aluminum–xenon neutral-atom pair in isolation, lowest electronic state found, interaction energy divided by the bare nuclear Coulomb repulsion; scalar-relativistic r2SCAN (remark: not checked against measurements); screening function (0.25 Å apart) 0.185; screening function (0.3 Å apart) 0.148; screening function (0.35 Å apart) 0.120; screening function (0.4 Å apart) 0.0964; screening function (0.45 Å apart) 0.0787; screening function (0.5 Å apart) 0.0652